{"compound": "reaction WHF(g) + e⁻ → WH(g) + F⁻(g)", "method": "ωB97M-V//ωB97X-D3(BJ)", "remark": "not checked against measurements", "0 K thermochemical limit for the reaction [eV]": 2.38}